{"compound": "In on Al's site near the interface of amorphous Al2O3 on amorphous In3GaZn2O8", "system": "0.4 Å into the amorphous In3GaZn2O8 from interface 1, at a site bonded to 5 O, Fermi level at the VBM of amorphous In3GaZn2O8, against tetragonal In and fcc Al", "method": "r²SCAN", "remark": "one site in one model; not checked against measurements", "E^f (q = 0) [eV]": 4.03}
{"compound": "oxygen vacancy near the a-La2O3/a-SiO2 interface", "system": "at a depth of 4.4 Å in amorphous SiO2 from interface 1, 2-fold coordinated by Si, E_F = E_VBM of a-La2O3, relative to molecular O2", "method": "r²SCAN", "remark": "one site in one model; includes a wider rearrangement of the stack; not converged with the cell's size; an unsure charge correction; not checked against measurements", "E^f (q = +2) [eV]": 2.44, "E^f (q = +1) [eV]": 3.73}
{"compound": "Rh(cyclo[CCHCHCHCH]) adsorbed on Al/Rh-terminated RhAl(110) precovered with 3.0 Cl per nm²", "system": "1.01 nm² cell", "method": "RPBE//rev-vdW-DF2", "remark": "the same calculation in rev-vdW-DF2 missed its lab check on clean surfaces", "ΔE_f (vs. Rh(s), CH4(g), H2(g)) [eV]": 7.55}
{"compound": "SiH2CH3 adsorbed on Co/Si-terminated CoSi(100) precovered with 3.4 CO per nm²", "system": "1.17 nm² cell", "method": "r2SCAN+rVV10//rev-vdW-DF2", "remark": "the same calculation in rev-vdW-DF2 missed its lab check on clean surfaces; the slab's lower magnetic state isn't used", "formation energy referenced to gas-phase CH4, SiH4 and H2 [eV]": -1.34, "ΔE_ads relative to the clean surface (positive = weaker adsorption) [eV]": -0.09}
{"compound": "CH3O adsorbed on Mo(321) precovered with 2.7 CH2CHCH2 per nm²", "system": "1.11 nm² cell", "method": "rev-vdW-DF2", "remark": "this method missed its lab check on clean surfaces; the layer rearranges into a higher form than its reference, and a lower one may exist", "formation energy referenced to gas-phase CH4, H2O and H2 [eV]": -0.58, "ΔE_ads relative to the clean surface (positive = weaker adsorption) [eV]": 0.24}
{"compound": "Ga vacancy (V_Ga) near the heterojunction of pseudomorphic Al0.25Ga0.75N with GaN(0001)", "system": "1.6 Å into the GaN from interface 2, the N face, (000-1), of GaN against Al0.25Ga0.75N, at a site bonded to 4 N, Fermi level at the VBM of GaN, against α-Ga", "method": "r²SCAN", "remark": "one site in one model; the defect moves or rebonds away from this site; not checked against measurements", "E^f (q = +4) [eV]": 7.53, "E^f (q = +3) [eV]": 7.08, "E^f (q = +2) [eV]": 7.51}
{"compound": "adsorbed SiH on Co/Si-terminated CoSi2(110)", "method": "RPBE//rev-vdW-DF2", "remark": "the same calculation in rev-vdW-DF2 missed its lab check", "formation energy relative to SiH4(g) and H2(g) [eV]": -0.63}
{"compound": "substitutional indium defect (In_Al) near the interface of bixbyite In2O3(001) capped with amorphous Al2O3", "system": "1.4 Å into the amorphous Al2O3 from interface 1, at a site bonded to 4 O, Fermi level at the VBM of bixbyite In2O3, against tetragonal In and fcc Al", "method": "r²SCAN", "remark": "one site in one model; not converged with the cell's size; not checked against measurements", "E^f (q = 0) [eV]": 3.89}
{"compound": "SiH3 adsorbate on Si-terminated TaSi2(10-12) bearing 7.9 Br atoms nm⁻²", "system": "1.53 nm² surface supercell", "method": "optB88-vdW//rev-vdW-DF2", "remark": "the same calculation in rev-vdW-DF2 missed its lab check on clean surfaces; the surface itself rearranges; an adsorbed state may be short-lived; the layer has a lower arrangement that the search missed; may include a further rebuilding of the surface", "formation energy relative to SiH4(g) and H2(g) [eV]": 0.60, "ΔE_ads relative to the clean surface (positive = weaker adsorption) [eV]": 1.42}
{"compound": "substitutional Y on an Al site near the amorphous Al2O3/amorphous InGaZnO4 interface", "system": "0.5 Å into the amorphous InGaZnO4 from interface 2, at a site bonded to 4 O, Fermi level at the VBM of amorphous InGaZnO4, against hcp Y and fcc Al", "method": "HSE06", "remark": "one site in one model; includes a wider rearrangement of the stack; not converged with the cell's size; a hybrid's energy for a metal is a doubtful reference; not checked against measurements", "E^f (q = 0) [eV]": 0.27}
{"compound": "TiCp2(NH) adsorbed on N/Ti-terminated TiN(100)", "method": "optB88-vdW//rev-vdW-DF2", "remark": "the same calculation in rev-vdW-DF2 missed its lab check", "reaction energy to form it from solid titanium and gaseous CH4, NH3 and H2 [eV]": 7.77}
{"compound": "ScBr2 on the Sc/Si-terminated ScSi(010) surface (c < a < b setting)", "method": "rev-vdW-DF2", "remark": "this method missed its lab check", "ΔE_f (vs. Sc(s), HBr(g), H2(g)) [eV]": -5.18}